## clean W(110) surface, reaction Hf(NMe2)4 → C8H23HfN4* + H* (by C-H scission; Hf(NMe2)4 = tetrakis(dimethylamido)hafnium) at a full inhibitor layer of p-toluidine (bound by toluidine → C7H8N* + ½ H2; 2.0 per nm²), less one molecule per cell,, cell footprint 1.48 nm², gas pressure set to 10 Pa
transition-state theory on optB88-vdW//r2SCAN+rVV10 results
remark: not checked against measurements; with estimated vibrations
Arrhenius activation energy of the reaction from the adsorbed state (250 °C): 0.41 eV
log10 of the rate constant of the reaction from the adsorbed state in s⁻¹ (250 °C): 9.1
log10 of the reverse rate constant in s⁻¹ (250 °C): -0.3
log10 of the reaction probability per collision (250 °C): -5.5

## o-hafnium oxide (Pca21), Ta on the Hf site (Ta_Hf), dopant-favourable growth limit, (Δμ_Ta, Δμ_Hf) = (-0.09, -2.76) eV with respect to the elements
r2SCAN with HSE06 band edges results
remark: not checked against measurements
formation energy with Fermi level at valence band top (charge +1): -3.80 eV
formation energy with Fermi level at valence band top (charge 0): 0.81 eV
formation energy with Fermi level at valence band top (charge -1): 5.75 eV
formation energy with Fermi level at valence band top (charge -2): 11.03 eV
formation energy with Fermi level at valence band top (charge -3): 16.18 eV
formation energy with Fermi level at valence band top (charge -4): 21.70 eV

## wurtzite AlN with 16.7% Gd on the cation sublattice, zero pressure, one Al40Gd8N48 SQS
r2SCAN+rVV10 results
static permittivity perpendicular to c (at fixed strain): 9.41
static permittivity along c (at fixed strain): 11.41

## the aqueous equilibrium [TaOF3(OH)(H2O)]⁻ ⇌ [TaOF3(OH)2]²⁻ + H⁺
ωB97M-V/C-PCM//B3LYP-D4 with no outer waters and a literature proton hydration energy results
remark: the same calculation in ωB97M-V/SMD missed its lab check
pKa at 25 °C: 9.8

## reaction MoBr4(g) + Si2H6(g) → Mo(SiH3)Br3(g) + SiH3Br(g)
PW6B95-D3(BJ) on a saddle from the learned potential OrbMol-v2 results
remark: not checked against measurements; DFT didn't confirm this saddle
transition-state electronic energy relative to the separated reactants (triplet path): 69.5 kJ/mol

## the gas-phase ion-pair formation e⁻ + Zr(MeCp)Me(OMe) → Zr(MeCp)(OMe)⁺ + CH3⁻ + e⁻
r2SCAN-D4//ωB97X-D3(BJ) results
remark: not checked against measurements
thermochemical threshold energy at 0 K: 8.62 eV

## hafnium nitride (Fm-3m), vacancies created by randomly removing Hf atoms, 24% of Hf sites, equivalent to 12.0 per 100 total lattice sites
PBEsol results
shortest distance from Hf to the nearest Hf: 2.89 Å
shortest distance from Hf to the nearest N: 1.89 Å
shortest distance from N to the nearest N: 2.53 Å

## diamond cubic Si (Fd-3m), Ga on Si's site next to Zn on Si's site, charge 0, spin 1/2, about Cs symmetry, nucleus: Si with 3 Si at 2.34 to 2.37 Å and 1 Ga at 2.38 Å, 4.53 Å from the atom with the most spin, mean of 2 alike
PBEsol on HSE06 geometries results
remark: probably depends on the cell's size; the isotropic part lacks core polarization
isotropic ²⁹Si hyperfine coupling a: -2.90 MHz
axial ²⁹Si hyperfine coupling b (A∥ = a + 2b): -2.76 MHz

## amorphous InGaZnO4 generated with a cooling rate of 3 K/ps, O atom (bonded to 1 In, 1 Ga and 1 Zn; to 2 In, 1 Ga and 1 Zn without the defect; 3.51 Å from the defect) at interstitial H (charge -1; as a hydroxyl; nearest metals Zn at 2.5 Å, Zn at 2.6 Å, Ga at 2.7 Å, Zn at 2.8 Å and Ga at 3.2 Å)
r2SCAN results
remark: not checked against measurements; a learned potential made the glass; metals trap two of the electrons, and in HSE06 such forms are almost never as stable as charge +1; includes a lasting rearrangement of the glass; without the cell's charged background, about 0.2 eV higher per unit of positive charge; with the core hole its sign may differ
initial-state O 1s binding-energy shift (relative to its element's mean in the defect-free film): -0.58 eV
initial-state O 1s binding-energy shift (relative to the same atom without the defect): -0.77 eV

## Si atom adsorbed on the Si-terminated C49-TiSi2(010) surface, lowest-energy termination, no surface reconstruction
RPBE results
remark: the same calculation in r2SCAN missed its lab check on pure metals' adatoms; this ideal face wouldn't be stable in equilibrium
migration barrier (along [100]): 0.68 eV
migration barrier counted from the lowest metastable state on its path (along [100]): 0.16 eV
migration barrier (across [100]): 0.77 eV
migration barrier counted from the lowest metastable state on its path (across [100]): 0.25 eV

## amorphous 1:1:4 indium-gallium-zinc oxide, O atom (bonded to 1 In and 3 Zn; 3.58 Å from the defect) at interstitial H (charge +1; as a hydroxyl; nearest metals Zn at 2.4 Å, Zn at 2.4 Å, Zn at 2.5 Å, Zn at 2.7 Å and Zn at 2.8 Å)
r2SCAN results
remark: not checked against measurements; a learned potential made the glass; without the cell's charged background, about 0.2 eV higher per unit of positive charge; with the core hole its sign may differ
initial-state O 1s binding-energy shift (relative to its element's mean in the defect-free film): -0.36 eV
initial-state O 1s binding-energy shift (relative to the same atom without the defect): -0.06 eV

## reaction O2* → 2 O* on Si-terminated NbSi2(10-12)
r2SCAN+rVV10//rev-vdW-DF2 results
remark: not checked against measurements; the surface itself rearranges
reaction energy (each species adsorbed separately): -5.27 eV

## step in which adsorbed CH3N(C)CH2 and adsorbed O react to give adsorbed CH3N(C)CH and adsorbed OH on Ru(0001)
rev-vdW-DF2 results
remark: this method missed its lab check
activation barrier from the separately adsorbed reactants: 1.59 eV

## hydrolytic Si–N scission by the acid H3O⁺(aq) in a Si(OH)3-NH2 cluster representing silicon nitride, 4 extra explicit H2O, [etchant] = 1 M, associative pathway
ωB97M-V/SMD//B3LYP-D4 results
remark: this method missed its lab check; ωB97M-V's Si-N barriers are far below those from measured etch rates
Gibbs energy barrier at 25 °C (largest rise from the reactants or any minimum reached first): 28.1 kJ/mol
log10 of the Eyring rate per bond in s⁻¹ (25 °C, 1 mol/L of etchant): 7.9

## the gas-phase reaction CHCCHCHCCH → CHCCHCCCH + H
optB88-vdW//PBE0-D3(BJ) results
reaction enthalpy at 298 K: 402.8 kJ/mol

## H⁺ fragment ion production via e⁻ + SiH(NH2)2 → Si(NH2)2 + H⁺ + 2e⁻ in the gas phase
CCSD(T)//ωB97X-D3(BJ) results
remark: not checked against measurements
thermochemical threshold energy at 0 K: 15.28 eV

## intermediate in the aqueous cleavage of the Si-Si bond of SiH2(OH)-Si(SiH3)3 (a cluster model of silicon) by water, 3 further explicit waters, in pure water, direct path with no adduct; at this point: with the bond broken and a new group on the center
ωB97M-V/SMD//B3LYP-D4 results
intrinsic atomic orbital charge on the central Si: 1.38 e
intrinsic atomic orbital charge on the leaving Si: -0.56 e

## the gas-phase dissociative electron attachment e⁻ + WOCl2 → WCl2⁻ + O
ωB97M-V//ωB97X-D3(BJ) results
remark: not checked against measurements; a ground state's spin is unsure
thermochemical threshold energy at 0 K: 5.43 eV

## rutile magnesium fluoride (P42/mnm), Ta on the Mg site (Ta_Mg), Δμ_i = 0 for all elements, relative to the elemental phases
HSE06 results
remark: a hybrid suits this metal reservoir poorly; not checked against measurements
formation energy with Fermi level in mid gap: 3.84 eV
most stable charge with Fermi level in mid gap: 2 e
formation energy with Fermi level at valence band top (charge +3): -8.71 eV
formation energy with Fermi level at valence band top (charge +2): -5.63 eV
formation energy with Fermi level at valence band top (charge +1): -0.51 eV
formation energy with Fermi level at valence band top (charge 0): 6.84 eV

## transition state of the gas-phase ligand exchange Ni(CH2CHCH2)Cp + SiH3N(CH3)2 → Ni(N(CH3)2)Cp + SiH3CH2CHCH2, singlet pathway
ωB97X-D3(BJ) results
remark: spin-contaminated
Si-C distance (forming bond): 1.91 Å
Si-C Mayer bond order (forming bond): 0.95

## the aqueous equilibrium [Cu(C2H6O7P2)(H2O)3] + H2O ⇌ [Cu(C2H5O7P2)(H2O)4]⁻ + H⁺, ligand, in any protonation state: 1-hydroxyethane-1,1-diphosphonate
r2SCAN-D4/SMD//B3LYP-D4 with no outer waters and a literature proton hydration energy results
remark: the same calculation in ωB97M-V/SMD missed its lab check; the method's mean absolute error on like measurements is 4.0 log units
pKa at 25 °C: 6.9

## a-In-Ga-Zn-O (In:Ga:Zn = 2:1:2) containing an O_i defect, site relaxing to a peroxide at q = 0, with O–Ga = 1.98 Å and O–In = 2.24 Å on one O, O–Zn = 1.95 and 1.99 Å on the other
HSE06 results
remark: a learned potential made the glass; not checked against measurements, and a related check on crystals missed; a single hole may be bound too weakly; one site in one model; a lower form of another sort isn't counted
transition level below conduction band (0/-1): 0.20 eV
transition level below conduction band (-1/-2): 1.48 eV
transition level above valence band (0/-1): 2.03 eV
transition level above valence band (-1/-2): 0.76 eV

## aqueous conversion of [Ti(C3H6NO3)(OH)3(H2O)] (distorted octahedral, singlet, ligand bound by 1 amine N and 1 carboxyl O, protonated at alcohol O) to [Ti(C3H5NO3)(OH)2(H2O)] (octahedral, singlet, ligand bound by 1 alcohol O, 1 amine N and 1 carboxyl O), balanced by liquid water; ligand, in any protonation state: L-serinate
PBE0-D3(BJ)/SMD//B3LYP-D4 with no outer waters results
remark: not checked against measurements
standard Gibbs energy change at 25 °C: 0.6 kJ/mol

## Al0.67Sc0.33N:Zn (layered hexagonal, planarity enforced, Zn = 18.8% of cations, compensating V_N = 6.25% of N sites), zero pressure, one Al23Sc16Zn9N45 SQS
HSE06 on r2SCAN+rVV10 geometries results
remark: not checked against measurements
energy relative to the wurtzite phase: 27.1 meV per formula unit